Calculated properties

BaPd2InSn in P4/nmm by DFT (r2SCAN) => EFG tensor eigenvalue Vzz for Ba 0.20 ×10²¹ V/m², ηQ(Ba) 0.00, magnitude of CQ(Ba) 1.15 MHz, highest pure quadrupole resonance frequency of barium 0.574 MHz, EFG tensor eigenvalue Vzz for In -4.48 ×10²¹ V/m², ηQ(In) 0.00